Calculations on the (100) surface plane of BaSSe2 [P-42_1m] (14.1-Å-thick slab) with mTASK yield a VBM depth below vacuum of 5.19 eV.

Calculations on Hg8MgCdSe8Te2 [C2] with r²SCAN yield a formation energy of -0.37 eV per atom.

Calculations on CrF6La [Fm-3m] with HSE12s yield a largest local magnetic moment (spin contribution) of 2.609 μB.

Calculations on the (11-20) surface plane of Ge4SSe4Sn [R3m] (5.9-Å-thick slab) with HSE06 yield an E_vac − E_CBM of 4.03 eV.

With r²SCAN+rVV10+SOC, we obtain for Al substituting for Ir in Cr3Ir [Pm-3n] (1 in 8) a substitution energy E_sub of -0.14 eV.

With r²SCAN, we obtain for the (10-10) surface plane of lead(II) selenide (PbSe) [P6_3/mmc] (14.6-Å-thick slab) a mean distance to the closest neighbouring atom of 2.953 angstrom, a geometric slab thickness excluding atomic radii of 13.31 angstrom and a minimum atomic pair distance r_min of 2.918 angstrom.

Calculations on CoCuPt2 [R-3m] with r²SCAN yield a magnetic moment per atom of 0.63 μB per atom.

Calculations on Sc-site Ir in wolframite-type scandium niobate (1 out of 8) with PBEsol yield a substitution energy E_sub of 8.39 eV.

With PBEsol+DMFT, we obtain for a neutral vacancy on the In sublattice in In2Ni9Sb [P4/mmm] (48-site supercell) a largest local d moment surviving at long times in the paramagnet of 0.354 μB and a largest instantaneous d-shell magnetic moment of 1.029 μB.

Calculations on the (001) surface plane of beta-Cu4Ti (12.8-Å-thick slab) with r²SCAN+rVV10 yield a near-Fermi-level density of states (DOS, window half-width ≈ 0.2 eV) of 0.558 states/eV per atom.

Calculations on the (111) surface of AuCu3-type UPb3 [Pm-3m] (10.9 Å film) with LDA (remark: not the ground state; doubtful) yield an electron work function of 4.07 eV.

Calculations on B3 aluminium phosphide with PET-MAD-S 1.6 (machine-learned potential) yield a Hill-averaged shear modulus GH of 47.56 GPa, a Hill Young's modulus EH of 119.0 GPa, an elastic stiffness coefficient c11 of 122.0 GPa, an elastic stiffness coefficient c12 of 58.42 GPa, an elastic stiffness coefficient c44 of 62.29 GPa and a Hill-averaged Poisson ratio of 0.251.